formula	space group	functional	bulk modulus K [GPa]
SrLa4Pt4	I4/m	DFT (r2SCAN)	51
ZrIrPdCu	Pmmm	DFT (r2SCAN)	200
LaMgIr	Pnma	DFT (r2SCAN)	83
Ca2Ag3Zn2	C2/m	DFT (r2SCAN)	56
AuSn	Pnma	DFT (r2SCAN)	80
indium antimonate (InSbO4)	P21/c	DFT (r2SCAN)	178
Sr2(BO3)Br	P-3m1	DFT (r2SCAN)	54
Hg3CdTe4	P-43m	r²SCAN+rVV10	43